Calculated properties

Fe at the Cr position in a sheet of CrSiTe₃ (1 in every 6 substituted) was studied in r²SCAN, where its VBM depth below vacuum equals 5.2 eV.
The (0001) surface of Mo3TlTe3 (P63/m) (9.2 Å film) was studied in LDA, where its conduction band minimum below the vacuum level equals 4.6 eV.
Within PBEsol, a (112̄0)-oriented slab of ordered Cd₀.₅Zn₀.₅S (ca. 8 Å thick, in the ordered crystal's own setting, outermost S sites occupied by Te) is found to have an average nearest-neighbour interatomic distance of 2.372 Å, a thickness between the outermost atoms of 7.430 Å and a distance from a substituent to the closest unsubstituted atom of the slab of 2.559 Å.
Within PBEsol, the (001) surface of PdNi intermetallic (C2/m) (film 17.3 angstroms in thickness) is found to have an E_surf of 2.1 J m-2.
the titanium tungsten oxide TiWO₅ (Pmc2₁) was studied in HSEsol, where its computed max. energy gap near EF equals 3.568 eV and its computed HOMO-LUMO gap equals 3.568 eV.
The (112̄0) surface of AgRu intermetallic (P6̄m2) (film 4.0 angstroms in thickness) was studied in r²SCAN (remark: doubtful: it includes the strain energy of another functional's geometry), where its E_surf equals 1.7 J m-2.
ordered SnPtS₁.₅Se₁.₅Te (Pm) was studied in PBEsol, where its mean atomic volume equals 23 A^3/atom.
A (101̄0)-oriented slab of PtSn intermetallic (approximately 7 Å thick, with Ge on the outermost Sn sites) was studied in optB88-vdW, where its mean density of states in a window of roughly ±0.2 eV centred on EF equals 0.553 states/eV per atom.
Within PBEsol, the aluminum indium gallium phosphide AlIn₂Ga₃P₆ (Cm) is found to have an enthalpy of mixing ΔH_mix from the Cm end members InGaP₂ and AlGaP₂ of 10.37 meV/atom and a direction-averaged hole mass mh (harmonic mean) of 0.214 m₀.
Within PBE+D3(BJ), ordered Hf₀.₆Zr₀.₄S₂ (C2/m) (remark: doubtful) is found to have an effective mass of electrons of 0.60 m₀.
Within HSE06, a 2D form of ordered GeS₀.₅Se₀.₅ (remark: doubtful: the k-points may have missed a band edge, or a crossing of bands) is found to have a computed VBM–CBM gap of 1.6 eV.
Within PET-OMat-S (machine-learned potential), Fe₆CoPtPd₂Ni₂ (Cm) is found to have a K0 of 154 GPa.